crystal  symmetry  theory  electron band mass [mₑ]
triclinic Cl8 Li2 Mn1 Sr1  P-1  r2SCAN+U+rVV10  13.00
monoclinic C13H20O2  Cc  r2SCAN+rVV10  7.60
hexagonal Cl4 Gd1 H2 Sc1  P-6m2  r2SCAN+rVV10  4.00
pyrite-type MnSe2  Pa-3  r2SCAN  2.00
monoclinic C12H11N3O5  P2_1  r2SCAN+rVV10  18.00
orthorhombic Ga1 O5 Rh1 Sr2  Cmc2_1  r2SCAN  1.00
tetragonal N2 Sr1 Zr1  I4_1/amd  r2SCAN  0.14
monoclinic C12H16CaK2N12O16  C2/m  r2SCAN+rVV10  3.50
perovskite CdVO3  Pnma  r2SCAN+U  1.20
tetragonal Cd1 Fr1 P1  P4/nmm  r2SCAN+rVV10  0.28
orthorhombic Co1 F4 Na2  Pbam  r2SCAN+U  39.00
triclinic Cu7 O19 V6  P-1  r2SCAN+U  17.00
monoclinic Ac1 Cl1 O4 Se1  C2/m  r2SCAN  0.87
triclinic Fr4 O8 P2 Pd1  P-1  r2SCAN  42.00
orthorhombic Nb2 S10 Si1  P2_12_12  r2SCAN+rVV10  9.10
monoclinic Ba2 Cs3 Te6 U1  C2/m  r2SCAN+rVV10  4.00